DFT results

Within rev-vdW-DF2, the reaction Al(acac)I2* → AlI2* + acac* on Al-terminated θ-CuAl2(001) (acac: acetylacetonate) (remark: DFT didn't follow the whole path) is found to have a transition-state Al–O bond length for the bond being broken of 1.83 Å, a magnitude of the imaginary frequency at the transition state in the rigid-slab approximation of 63 1/cm, a total net Bader charge of the adsorbed species in the TS geometry of -1.97 e and a ΔZPE‡ (forward) of -0.03 eV.